{"compound": "ordered Ga₀.₅Al₀.₅Sb₀.₂₅As₀.₇₅", "space_group": "R3m, #160", "method": "PET-MAD-S 1.6 (machine-learned potential)", "remark": "doubtful: the cell and its end members may not have kept one structure", "ΔE_mix vs. R3m GaAlSb₂ and R3m GaAlAs₂ [meV atom⁻¹]": 12.83}
{"compound": "ordered Ga₀.₅Al₀.₅Sb₀.₇₅As₀.₂₅", "space_group": "R3m, #160", "method": "WC", "remark": "doubtful: it includes the strain energy of another functional's geometry", "ΔE_mix vs. R3m GaAlSb₂ and R3m GaAlAs₂ [meV atom⁻¹]": 17.86}